With HSE06 ΔSCF, we obtain for an O atom (bonded to 2 Si at 1.62 to 1.64 Å with an angle of 132°; 4.2 Å from the defect's centre; 0.9 Å into the amorphous SiO2 from the Si0.75Ge0.25/SiO2 interface at the channel's upper face) at a Si vacancy with added 2 H (charge 0; 2.5 Å into the Si0.75Ge0.25 from the Si0.75Ge0.25/SiO2 interface at the channel's upper face) in a stack of HfO2/SiO2 on strained Si0.75Ge0.25(001) lattice-matched in plane to Si (remark: atoms' shifts narrowly missed their lab check; one small model of the interface; the alloy is an ordered stand-in) an O 1s CLS vs. the average BE in the interior of the defect-free a-SiO2 layer atop the channel of -0.62 eV.